With ωB97M(2)//PBE0-D3(BJ), we obtain for the gas-phase reaction NbF5(SMe2) → NbF5 + Me2S (remark: not checked against measurements) a ΔH_diss(298 K) of the bond of 90.3 kJ mol⁻¹.

Calculations on interstitial I in CuAl2 in I4/mcm (another low site, I takes a site of Al and pushes that atom out, I next to 4 Cu and 12 Al, host Al displaced off the lattice sites, 0.18 Å from the nearest ideal Al site) with r²SCAN yield a lowest of the three local vibrational mode energies of I (host atoms fixed) of 11 meV, a second-lowest of the three local vibrational mode energies of I (host atoms fixed) of 13 meV and an energy of the highest of the three local vibrational modes of I in a frozen host lattice of 13 meV.

Calculations on gaseous Nb(OEt)⁻ (anion of: ethoxoniobium) with ωB97M-V//ωB97X-D3(BJ) yield a multiplicity of the most stable spin state of 4.

With r2SCAN+rVV10, we obtain for HfCl4 adsorbed on a full inhibitor layer of acetylacetone (enol) (bound by Hacac + OH* → C5H7O2* + H2O; 3.1 per nm²), less one molecule per cell, on a-Ta2O5 (4.7 OH/nm²) (simulation cell cross-section 1.27 nm²) (remark: not checked against measurements; one patch of a glass that a learned potential made; the slab has a lower form) a molecular adsorption energy, E(surface + molecule) − E(surface) − E(molecule) of -2.58 eV.

With r2SCAN with HSE06 band edges, we obtain for the point defect Zn_Y in C-type Y2O3 (substitutional on Wyckoff letter d (multiplicity 24), surrounded by 6 oxygen atoms averaging 2.28 Å away) (remark: a further charge may be stable; this method missed its lab check) a max. stable charge state q of 2 e.

With transition-state theory on rev-vdW-DF2//r2SCAN+rVV10, we obtain for the reaction Ru(tmm)(CO)3 → Ru(tmm)(CO)2* + CO (Ru(tmm)(CO)3 = tricarbonyl(trimethylenemethane)ruthenium) at a full inhibitor layer of butylphosphonic acid (bound by BuPO3H2 + H* → PC4H10O3* + H2; 5.1 per nm²) on 2×1-reconstructed Si(100) with both atoms of each dimer terminated by one H apiece (1.18 nm² supercell, gas pressure 10 Pa) (remark: not checked against measurements; a surface atom is drawn up, over an unknown barrier; from a constrained structure, not a true saddle; its electronic state is in doubt; other bonds change too; the final products' energy is unknown; with estimated vibrations) a log10 of net reaction events per site per second at 150 °C, disregarding competing reactions of -57.8, a log10 of net reaction events per site per second at 250 °C, disregarding competing reactions of -46.6 and a log10 of net reaction events per site per second at 350 °C, disregarding competing reactions of -39.0.

With r2SCAN+rVV10, we obtain for a freestanding (111)-oriented monoclinic HfO2 (P21/c) thin film with a thickness of 5 cation layers (each surface carrying 1 added HCl per 49 Å²) (remark: not checked against measurements) a bulk-referenced out-of-plane strain between cation planes 1 and 2 (labeled from the surface, two-face average) of 0.2 % and a bulk-referenced out-of-plane strain between cation planes 2 and 3 (labeled from the surface, two-face average) of 0.3 %.

With PBEsol on r2SCAN+rVV10 geometries, we obtain for an orthorhombic (Pca2_1) Hf0.5Zr0.5O2(001) ferroelectric capacitor with Mo(110) electrodes at zero bias (8-cation-layer ordered-alloy film, bcc-Mo electrodes strained to the film lattice, monodomain, sharp interfaces, P relative to cubic fluorite, top interface with 1/2 extra H per terminal cation) (remark: not checked against measurements) a difference in average electron barrier height of the two interfaces (polarization up minus down) of 0.26 eV and an energy per unit area for upward polarization relative to downward of -0.17 J/m².

Calculations on Ge (Fd-3m) with Sn on 0.463% of the Ge sites (2.0×10²⁰ cm⁻³) (periodic array of neutral dopants, at the undoped r2SCAN lattice, no spin-orbit coupling, conduction band edge taken at L) with LAK on r2SCAN geometries (remark: not checked against measurements) yield a ΔE_VBM (doped minus undoped, host cores aligned) of 0.006 eV, a Bloch character retained by the valence band edge of 100 %, a projection of the VBM state onto Sn of 0.8 %, a shift of the conduction band minimum on doping, referenced to the host atomic cores of 0.006 eV, a Bloch spectral weight of the CB edge of 100 % and a projection of the CBM state onto Sn of 0.4 %.

Calculations on an In atom (with a share of the trapped electrons; neighbours O at 2.08, 2.20 and 2.32 Å; nearest metal Zn at 2.61 Å; 1.65 Å from the defect) at an O vacancy (charge 0; the missing O was bonded to 2 In and 2 Zn; nearest metals Zn at 1.6 Å, In at 1.7 Å, In at 2.4 Å, Zn at 2.4 Å and Zn at 3.7 Å) in amorphous indium gallium zinc oxide with an atomic ratio of In:Ga:Zn = 2:1:3 with r²SCAN (remark: a learned potential made the glass) yield a sphere-projected s population difference for the same atom (defective minus defect-free) of 0.17.

With HSE06//r2SCAN+rVV10, we obtain for the removal of one surface atom as InBr3(g) on HBr/In2O3(111) (bixbyite phase, coverage 5.1 nm⁻², clean starting surface) (1.78 nm^2 surface supercell) (remark: not checked against measurements; a rebuilt layer, which a real surface needn't reach; an upper bound) a lowest-energy removal cost among the sites examined, any ligands taken off the surface of 1.67 eV.

With r2SCAN with a full core hole, we obtain for an O atom (of a hydroxyl; neighbours Zn at 2.01 Å (which has 4 O), In at 2.22 Å (6 O), In at 2.37 Å (7 O); H at 0.967 Å; 0.97 Å from the defect) at interstitial H (charge +1; as a hydroxyl; nearest metals Zn at 2.3 Å, In at 2.6 Å, In at 2.7 Å, In at 2.9 Å and In at 2.9 Å) in amorphous indium gallium zinc oxide with an atomic ratio of In:Ga:Zn = 2:1:1 (remark: such values missed their lab check; a learned potential made the glass) an oxygen K-edge absorption threshold shift ΔE relative to the same atom in the absence of the defect of 1.71 eV and an O K-edge XAS centroid shift vs. the same atom in the defect-free structure of 0.95 eV.

With HSE, we obtain for amorphous indium gallium oxide (In:Ga = 1:2 in atomic ratio) with interstitial hydrogen (sample-averaged, Fermi level at the conduction band minimum (n-type limit), ½H2 reference) (remark: a learned potential made the glass; the activation energy is too high, to judge by measurements) an E_f + E_m (lowest formation energy, long-range migration barrier), q = +1 of 0.56 eV.

Calculations on the aqueous conversion of [Pb(C6H5O7)(H2O)2]⁻ (roughly square pyramidal, singlet, ligand bound by 1 alcohol OH and 2 carboxyl O, protonated at coordinated alcohol O) to [Pb(C6H5O7)]⁻ (trigonal pyramidal, singlet, ligand bound by 1 alcohol OH and 2 carboxyl O, protonated at coordinated alcohol O) (balanced by liquid water; ligand, in any protonation state: citrate) with PBE0-D3(BJ)/SMD//B3LYP-D4 with no outer waters (remark: not checked against measurements) yield a standard Gibbs energy change (ΔG°, 25 °C) of -9.7 kJ mol⁻¹.

With B2GP-PLYP-D3(BJ)//ωB97X-D3(BJ), we obtain for the gas-phase dissociative electron attachment e⁻ + Al(SiH3)Cl2 → Al(SiH3)Cl + Cl⁻ (remark: not checked against measurements) a thermochemical reaction threshold ΔE(0 K) of 1.42 eV.

Calculations on the gas-phase electron-impact dissociative ionization e + AlCl2(NiPr2) → AlCl(NiPr2)⁺ + Cl + 2e with ωB97M-V//ωB97X-D3(BJ) (remark: not checked against measurements) yield a thermochemical reaction threshold ΔE(0 K) of 11.27 eV.